DFT results

| crystal | case | theory | remark | result |
|---|---|---|---|---|
| Ruddlesden-Popper form of Sr2TiO4 | (001) film at +3% biaxial strain, space group Aea2, the ideal Ruddlesden-Popper cell's axes a ≤ b | PBEsol | the same calculation in r2SCAN+rVV10 missed its lab check; functionals give different space groups; the cell is polar, so this may be a frozen ferroelectric's response; r2SCAN+rVV10 missed a lab check of how strain shifts anatase's soft mode | soft phonon frequency for polarization along a 112 cm^-1; polar soft-mode frequency ω_SM along b 112 cm^-1; soft-mode frequency (E ∥ c) 211 cm^-1; soft-mode fraction of the ionic dielectric constant along a 0.45; fraction of the b-axis ionic permittivity due to the soft mode 0.45; soft-mode fraction of the ionic dielectric constant along c 0.33 |
| hexagonal GaN (layered, basal planes fixed flat) with 12.5% Be cation-site occupancy and a compensating N-site vacancy fraction of 4.17% | stress-free, Ga42Be6N46 SQS supercell, one configuration | r2SCAN | the same calculation in HSE06 missed its lab check | calculated band gap (counting any defect levels) 1.18 eV |